Simulation summary

r2SCAN run on Ti5Si3 (space group P63/mcm), off-center substitutional Cl at the Ti site, Ti(4d) site finished: ΔV_rel, 192-site supercell = 4.3 Å3, d_min(defect–Si) = 2.46 Å, off-center displacement of the Cl defect atom = 0.77 Å
r²SCAN-D4 on a saddle from the learned potential OrbMol-v2 run on gas-phase formation of WO(SiH3)Cl3 and SiH3Cl from WOCl4 and Si2H6 by silylation (remark: not checked against measurements; DFT didn't confirm this saddle) finished: singlet TS electronic energy with respect to the isolated reactants = 113.8 kJ mol⁻¹
transition-state theory on HSE06-D3(BJ)//r²SCAN+rVV10 run on amorphous Si3N4 with 4.3 NH2 and 4.3 NH per nm², reaction [C2H3O2]* + MoF6 → F* + [C2H3O2]MoF5 at a full inhibitor layer of acetic acid (bound by AcOH + NH2* → C2H3O2* + NH3; 4.3 per nm²), less one molecule per cell,, 1.16 nm² cell, gas at 10 Pa (remark: not checked against measurements; a higher saddle may lie on the way; an unconfirmed saddle; its edge-sharing tetrahedra may be unusually reactive; its electronic state is in doubt; one patch of a glass that a learned potential made; the by-product is still bonded; the slab has a lower form; with estimated vibrations) finished: log₁₀ of the net reaction rate per surface site (s⁻¹) at 250 °C, side reactions ignored = -8.7, log₁₀ of the net reaction rate per surface site (s⁻¹) at 400 °C, side reactions ignored = -6.8, log₁₀ of the net reaction rate per surface site (s⁻¹) at 550 °C, side reactions ignored = -5.5
r²SCAN ΔSCF on r²SCAN+rVV10 geometries run on hydroxylated monoclinic HfO2(-111), with 2.3 terminal OH and 2.3 bridging OH per nm², Si atom (in Cl5Si2; bonded to 3 Cl and Si) of the adsorbed product of the step O-H* + Si2Cl6 → O-Si(SiCl3)Cl2* + HCl (SiCl3 = trichlorosilyl), coverage 0.76 per nm² (remark: its lab check passed, but had no case like this; the product may have lower forms) finished: Si 2p3/2 core-level binding energy (CLBE, from the surface's pre-adsorption vacuum level, aligned to one measured peak) = 106.78 eV
transition-state theory on r²SCAN+rVV10 run on bare Ru(0001), (1-ethyl-1,4-cyclohexadiene)(ethylbenzene)ruthenium adsorbed on a full inhibitor layer of bis(dimethylamino)dimethylsilane (bound by SiMe2(NMe2)2 → SiC6H17N2* + ½ H2; 1.9 per nm²), less one molecule per cell,, 1.57 nm² cell (remark: not checked against measurements; with estimated vibrations) finished: Arrhenius activation energy Ea,des for desorption of the intact molecule, T = 250 °C = 1.66 eV, log10 A (s⁻¹), molecular desorption, 250 °C = 17.2, log10 of the molecular desorption rate constant in s⁻¹ at 150 °C = -2.7, log10 of the molecular desorption rate constant in s⁻¹ at 250 °C = 1.1, log10 of the molecular desorption rate constant in s⁻¹ at 350 °C = 3.7
LAK on r²SCAN geometries run on In-Ga-Zn oxide (amorphous, 1:1:2 metal atomic ratio), O atom (bonded to 2 In and 2 Zn; 3.28 Å from the defect) at an O vacancy (charge 0; the missing O was bonded to 1 Ga and 2 Zn; nearest metals Ga at 1.5 Å, Zn at 1.6 Å, Zn at 2.0 Å, Zn at 3.5 Å and Zn at 3.6 Å) (remark: such values missed their lab check; a learned potential made the glass; the sign means little, as η is near 1) finished: electric quadrupole coupling constant C_Q of the O-17 nucleus = 2.10 MHz
HSE06 run on wurtzite ZnO (space group P63mc), vacancy of O next to a vacancy of Zn, in its lowest form at each charge (remark: not checked against measurements) finished: relaxation volume for q = +1, EF at the VBM = 11.4 Å3, relaxation volume at charge +1, Fermi level at the bottom of the conduction band = 14.0 Å3, sensitivity of the defect formation energy to biaxial tensile strain in the (001) plane, charge state +1, electron chemical potential at the VBM = -132 meV/%, strain derivative of the defect formation energy for uniaxial stress along [100] (tensile strain positive), charge state +1, EF at the VBM, minimum over defect orientations = -45 meV/%, max. dE_f/dε over orientations (uniaxial stress ∥ [100], tensile ε > 0, q = +1, EF = E_VBM) = -30 meV/%
r2SCAN run on an extra F atom in amorphous Ta2N, mean over cells, most stable site half filled in equilibrium with ideal F2 gas (remark: not checked against measurements; a cell of the glass isn't fully settled; a most stable site has a host atom moved to another place, and a lower one may have been missed; a learned potential made the glass) finished: log₁₀ P (gas pressure P in bar) at 25 °C = -124.4, log₁₀ P (gas pressure P in bar) at 100 °C = -97.7, log₁₀ P (gas pressure P in bar) at 400 °C = -50.5
ωB97M-V//ωB97X-D3(BJ) run on unimolecular decomposition of CFI3(g) to CI3(g) and F(g) (remark: not checked against measurements) finished: ΔE_diss(0 K) = 4.28 eV
rev-vdW-DF2 run on SiCH2CHCH2(ads) → CH2CHCH2(ads) + Si(ads) on NiSi(111) (Ni/Si termination) finished: C-Si bond length in the transition state (breaking bond) = 2.30 Å, transition-state imaginary-mode wavenumber with immobile slab atoms, sign dropped = 44 cm⁻¹, net charge on the adsorbate at the saddle point (Bader partitioning) = -0.35 e, zero-point energy contribution to the forward activation barrier = -0.05 eV
RPBE run on Ge (space group Fd-3m), ordered alloy with silicon at a site fraction x = 1/8 on the germanium sublattice, neutral Ge7Si supercell, space group P-43m, (111)[11-2] shear, all other stress components relaxed finished: shear stress based on instantaneous area at a shear strain γ of 21% = 5.18 GPa, shear stress based on instantaneous area at a shear strain γ of 24.5% = 5.24 GPa, shear stress based on instantaneous area at a shear strain γ of 28% = 5.14 GPa, shear stress based on instantaneous area at a shear strain γ of 31.5% = 5.06 GPa
rev-vdW-DF2 run on solid Sn(C8H21N2Si2)2 (C8H21N2Si2 has SMILES CC(=N[Si](C)(C)C)[N-][Si](C)(C)C), molecular crystal, space group Pbcn, 4 formula units per primitive cell (remark: this method missed its lab check on differences between like compounds; this functional's sublimation energies depend on the pseudopotentials) finished: energy of sublimation in the static-lattice approximation = 142.2 kJ mol⁻¹, sublimation enthalpy at 298 K from the static energy with a −2RT correction = 137.2 kJ mol⁻¹, negative of the intermolecular contribution to the lattice energy (−U_inter) = 159.0 kJ mol⁻¹, negative of the intramolecular strain energy in the crystal = -16.8 kJ mol⁻¹
HSE06 (partly with r²SCAN force constants) + T-matrix and Boltzmann transport run on α-Al2O3 (space group R-3c), Fe_i, N_defect = 1e20 cm^-3, charge state +2, free-carrier scattering omitted (remark: the same calculation in r2SCAN missed its lab check on dopants that give free carriers; the defect's scattering is probably a little low) finished: lattice thermal conductivity perpendicular to the c axis at 300 K = 29.3 W/(m·K), lattice thermal conductivity along the c axis at 300 K = 30.6 W/(m·K)
r2SCAN run on Ge_i in CDO (SiCOH), CH3/Si = 2/3, total cell charge +1, mean over cells of the lowest-energy site (remark: this method missed its lab check; the glass is a bond-switching model) finished: nearest-neighbor distance of Ge = 2.15 Å
scalar-relativistic MP2 run on single gas-phase pair of neutral Be and B atoms, state: lowest found, energy reference: free atoms (remark: not checked against measurements) finished: E_int at R = 0.05 Å = 4340.9 eV, E_int at R = 0.07 Å = 2808.6 eV, E_int at R = 0.1 Å = 1722.4 eV, E_int at R = 0.125 Å = 1247.0 eV, E_int at R = 0.15 Å = 944.8 eV, E_int at R = 0.2 Å = 586.0 eV
r2SCAN run on asymmetric 73° grain boundary (-1 0 4)/(2 0 1) in D022 Al3Ti finished: largest void radius, taken to atomic centers with no atomic radius subtracted = 2.41 Å
DD-RSH-CAM run on ZnInGaO4 (space group R3m), Sr_Ga finished: closest strontium–oxygen distance, charge state +1 = 2.16 Å, displacement of Sr from the lattice site in charge state +1 = 0.65 Å, closest strontium–oxygen distance, charge state 0 = 2.23 Å, displacement of Sr from the lattice site in charge state 0 = 0.02 Å, closest strontium–oxygen distance, charge state -1 = 2.24 Å, displacement of Sr from the lattice site in charge state -1 = 0.04 Å
r²SCAN+rVV10 run on wurtzite AlN co-doped with In (12.5% of cation sites) and Gd (12.5% of cation sites), relaxed lattice parameters and positions (zero stress), one Al36In6Gd6N48 SQS, no configurational averaging finished: average QTAIM atomic charge of Al = 2.49 e, average QTAIM atomic charge of Gd = 1.86 e, average QTAIM atomic charge of In = 1.54 e, average QTAIM atomic charge of N = -2.29 e
r2SCAN run on interfacial F at coincident Rh(111)/w-AlN(000-1) (N-terminated), areal solute density 1/0.75 nm⁻², commensurate 4:3 surface cells, θ = 30°, ε(AlN) = -0.1%, -0.1% (remark: not checked against measurements; an idealized interface, with no sites tried inside the AlN) finished: min E_seg vs. substitutional solute in bulk Rh (E_seg < 0: segregation favored) = -1.73 eV
B2GP-PLYP-D3(BJ)//ωB97X-D3(BJ) run on gas-phase dissociative ionization e⁻ + Fe(CO)3(CNMe) → Fe(CO)2(CNMe)⁺ + CO + 2 e⁻, CNMe: methyl isocyanide (remark: not checked against measurements; a ground state's spin is unsure; spin-contaminated) finished: reaction threshold energy from thermochemistry at 0 K = 7.59 eV
CCSD(T)//PBE0-D3(BJ) run on gas-phase reaction HfCp(NMe2)3 + NH3 → Hf(NH2)(NMe2)3 + CpH (remark: not checked against measurements; the barrier from the reactants' complex may be much higher) finished: HTS − ΣH(separated reactants) at 298 K, one step = 129.2 kJ mol⁻¹
rev-vdW-DF2 run on SiBrI adsorbed on Si/Ti-terminated C54-TiSi2(131) (axes a < b < c) (remark: a bond is so stretched that an adsorbate may be little more than its pieces; some starts fell apart, so it may be short-lived) finished: d_min(Br–Ti), adsorbate Br to surface Ti = 2.79 Å, minimum Si(ads)-Si(surf) bond distance = 2.33 Å, d_min(Si–Ti), adsorbate Si to surface Ti = 2.73 Å, d_min(I–Ti), adsorbate I to surface Ti = 2.68 Å, d(Br–Si) in the adsorbate = 2.36 Å
scalar-relativistic CCSD(T) run on single gas-phase pair of neutral Ne and Y atoms, collision treated classically, repulsive wall only, lowest state found, as a function of relative translational energy (remark: not checked against measurements; less sure, as one determinant describes the pair poorly) finished: transport cross-section σtr at E = 100 eV = 3.13 Å², transport cross-section σtr at E = 300 eV = 1.78 Å², transport cross-section σtr at E = 1000 eV = 0.892 Å², transport cross-section σtr at E = 3000 eV = 0.403 Å²
r2SCAN run on an extra Li atom in amorphous Y2Si2O7, Fermi level at mid-gap (remark: not checked against measurements; a learned potential made the glass) finished: stable charge state q = 1 e
RPBE//rev-vdW-DF2 run on CH3CH2CH2 adsorbed on Al-terminated θ-CuAl2(001) (remark: the same calculation in rev-vdW-DF2 missed its lab check) finished: formation energy referenced to gas-phase CH4 and H2 = 2.14 eV
transition-state theory on HSE06-D3(BJ)//r²SCAN+rVV10 run on Si-H-terminated α-cristobalite SiO2(101) (4.9 groups/nm²), HfCl4 adsorbed, surface cell area 1.63 nm², p = 10 Pa (remark: not checked against measurements) finished: log10 of the fractional coverage of physisorbed or chemisorbed intact molecules in equilibrium with the gas at 250 °C, not counting reactions = -7.8
r²SCAN+rVV10 run on fluorinated (-111) surface of monoclinic HfO2 with 18.3 F atoms per nm², reaction Hf(acac)4* → Hf vacancy + Hf(acac)4(g) at a top Hf atom (originally bonded to already come out onto the surface, 6.3 Å from its site, and has 6 F), with surface reconstruction, 1.31 nm² surface cell (remark: not checked against measurements; a state may be metastable; crowded by its periodic images; the surface has many rebuilt forms, and lower ones may exist; the surface is metastable, as it has a lower form) finished: E_des(etch product) = 4.01 eV
ωB97X-D3(BJ) run on gaseous CI, name: iodomethylidyne radical finished: distance between C and I = 2.013 Å
r²SCAN+rVV10 run on ZrO2 (polar orthorhombic, No. 29) doped with Y on 12.5% of cation sites and F on 6.25% of anion sites, stress-free boundary conditions, one quasirandom Zr28Y4O60F4 simulation cell, whole-cell polarization switching that swaps polar and spacer layers (remark: this method missed its lab check; real films switch at far lower fields) finished: intrinsic Ec from the steepest slope of the path (forward) = 10.2 MV/cm, intrinsic Ec from the steepest slope of the path (backward) = 5.2 MV/cm
r²SCAN+rVV10 run on rock salt Al0.67Sc0.33N with Mg on 2.08% of the cation sites and O on 2.08% of the anion sites, stress-free, one quasi-random Al31Sc16MgN47O cell finished: average effective coordination number of N = 5.8, mean interatomic distance from N to its bonded neighbors = 2.095 Å, average effective coordination number of O = 5.0, mean interatomic distance from O to its bonded neighbors = 2.098 Å
ωB97M-V//PBE0-D3(BJ) run on gas-phase reaction ZnCl(NEt2) → ZnCl(NHEt) + C2H4 (remark: not checked against measurements) finished: ΔH(298 K) of reaction = 82.7 kJ mol⁻¹, ΔrG (298 K, 1 bar) = 31 kJ mol⁻¹, ΔrG (500 K, 1 bar) = -5 kJ mol⁻¹, ΔrG (700 K, 1 bar) = -41 kJ mol⁻¹
ωB97M-V//ωB97X-D3(BJ) run on gas-phase dissociation HfEt(NMe2)2⁺ (rearranged) → Hf(NMe2)2⁺ + C2H5 (remark: not checked against measurements) finished: reaction energy for dissociation at 0 K = 3.26 eV